rev-vdW-DF2 predicts that Al(CH3)Cl_ad on the RhAl(110) facet terminated by both Al and Rh and already bearing Al(CH3) at a surface density of 5.9 nm⁻² (1.01 nm² of surface per periodic cell) has a shortest bond from adsorbate Al to surface Rh of 2.54 Å, a shortest bond from adsorbate Al to surface Al of 2.96 Å, a Al-C bond length within the adsorbate of 1.99 Å, a C-H bond length within the adsorbate of 1.10 Å and a Al-Cl bond length within the adsorbate of 2.26 Å.